First-principles data

Ga4Te2SeS, neutral Ga monovacancy (site 7 of 8) in a sheet, 32-atom cell, from the pure elements
functional: TM
remark: doubtful: it includes the strain energy of another functional's geometry
defect formation energy: 2.66 eV

Y3ZnAl2 (P4/mmm, #123), neutral interstitial O atom, 24-atom cell, from the pure elements
functional: DFT (LDA)
remark: doubtful: it includes the strain energy of another functional's geometry
defect formation energy: -5.64 eV